Simulation summary

Formula & Symmetry & Theory & Computed band gap [eV] \\
\hline
Ru$_2$Ga$_3$ & I4/mmm & HSE06 & 0.00 \\